Simulation summary

Calculations on Ge4SeTe3 [P2/c] with HSE yield a calculated minimum direct band gap of 0.67 eV and a calculated energy gap including spin-orbit interaction of 0.55 eV.